First-principles data

hexagonal Mg5Au intermetallic (space group P-62m); r2SCAN; formation energy -0.2 eV per atom
orthorhombic La2Cu3Ga intermetallic (space group Imm2); r2SCAN; formation energy -0.3 eV per atom
tetragonal Nb2NiPd9 intermetallic (space group P4/mmm); r2SCAN; formation energy -0.3 eV per atom
Sc4NS2 (space group Cmmm); r2SCAN; formation energy -1.8 eV per atom